crystal, symmetry, case, theory, remark, result
monoclinic ZrO2, P21/c, "Tc on Zr's site, charge +2, spin 1/2, about C1 symmetry, nucleus: O with 1 Tc at 1.81 Å and 2 Zr at 2.27 to 2.28 Å, 1.81 Å from the atom with the most spin", PBEsol on HSE06 geometries, -, ¹⁷O hyperfine coupling (Axx + Ayy + Azz)/3 1.06 MHz; ¹⁷O dipolar hyperfine coupling T (A∥ = a_iso + 2T) -11.6 MHz; oxygen-17 quadrupole coupling constant (QCC) 4.56 MHz; ∫(ρ↑ − ρ↓) dV over the atom's Voronoi cell 0.055 electrons
m-hafnium oxide, -, "point defect Os_Hf, charge +3, spin 1/2, about C1 symmetry, nucleus: O with 1 Os at 1.96 Å and 2 Hf at 2.14 to 2.16 Å, 1.96 Å from the atom with the most spin", r²SCAN on HSE06 geometries, in a test radical the isotropic part was over 25% off the all-electron value, ¹⁷O hyperfine coupling (Axx + Ayy + Azz)/3 -2.87 MHz; ¹⁷O dipolar hyperfine coupling T (A∥ = a_iso + 2T) -5.55 MHz
ordered Hf0.5Zr0.5O2, #7, "point defect S_O, polar orthorhombic phase, Hf and Zr in alternate (001) planes, charge +1, spin 1/2, on the O site with 2 Hf and 1 Zr at a mean 2.11 Å, about C1 symmetry, nucleus: O with 2 Hf at 2.07 to 2.20 Å and 1 Zr at 2.17 Å, 2.6 Å from the atom with the most spin", r²SCAN on HSE06 geometries, this charge is never the stable one; in a test radical the isotropic part was over 25% off the all-electron value, ¹⁷O hyperfine coupling (Axx + Ayy + Azz)/3 -27.3 MHz; ¹⁷O dipolar hyperfine coupling T (A∥ = a_iso + 2T) -18.0 MHz
alpha-alumina, #167, "C_O–Zn_Al, charge 0, spin 1/2, about C1 symmetry, nucleus: O with 3 Al at 1.82 to 2.03 Å and 1 Zn at 2.11 Å, 2.55 Å from the atom with the most spin", DD-PBE0 on HSE06 geometries, this charge is never the stable one, ¹⁷O hyperfine coupling (Axx + Ayy + Azz)/3 -35.9 MHz; ¹⁷O dipolar hyperfine coupling T (A∥ = a_iso + 2T) -11.1 MHz; oxygen-17 quadrupole coupling constant (QCC) 1.82 MHz; ∫(ρ↑ − ρ↓) dV over the atom's Voronoi cell 0.066 electrons